Computed values

Within r2SCAN+rVV10, NiSeBr (C2/m, monoclinic) (on the lattice of PdSeBr) is found to have an effective mass of electrons of 0.77 m0. Ca3MgO12 (C2, monoclinic) was studied in optB88-vdW, where its theoretical band gap equals 2.55 eV. Mg4SiGe3P2As6 (P1, triclinic) was studied in GGA-PBEsol, where its average volume per atom equals 23.6 Å^3/atom. PbGe3SSe3 (Cm) was studied in r²SCAN (remark: doubtful: it relaxed to a cell whose proportions differ from the given one's by over 8%), where its average volume per atom equals 24.8 Å^3/atom. V3PdCu (I4mm, tetragonal) (-1.5% biaxial strain in the (001) plane) was studied in MS1, where its near-Fermi-level density of states (DOS, window half-width ≈ 0.2 eV) equals 0.845 states/eV per atom. Mg2ZrTaN4 (Imma) (Imma order with 62% unlike pairs) was studied in r2SCAN+SOC (remark: doubtful: it includes the strain energy of another functional's geometry), where its formation energy from the elements equals -1.41 eV per atom. Within r²SCAN, Ti4GeC2P (P-6m2) is found to have a cell parameter a of 3.144 Å, a unit-cell edge length c of 12.15 Å, a mass density of 5.094 g/cm^3, a mean nearest-neighbour distance of 2.264 Å, a shortest Ge–neighbor distance in the first coordination shell of 2.743 Å and a first-shell Ge bond distance (max.) of 2.743 Å. LaYSn2Sb2O12 (P31m) was studied in TPSS, where its harmonic mean of the directional hole effective masses equals 3.145 m0. tricobalt nitride (P6322, hexagonal) (-0.8% biaxial strain in the (10-10) plane) was studied in HSEsol, where its largest single-site spin moment (m_max) equals 1.461 μB. Pb2Ti4O9F2 (C2/m, monoclinic) (+2% biaxial strain in the (010) plane) was studied in PET-OMat-S (machine-learned potential), where its average volume per atom equals 13.2 Å^3/atom. Within r²SCAN, TiPd2Ag4 (C2/m, monoclinic) (+0.5% uniaxial strain along [010]) is found to have a near-Fermi-level density of states (DOS, window half-width ≈ 0.2 eV) of 0.449 states/eV per atom. Within rSCAN, Sr2ZnWO6 (I4/m) (remark: doubtful: it includes the strain energy of another functional's geometry) is found to have a formation energy from the elements of -2.73 eV per atom.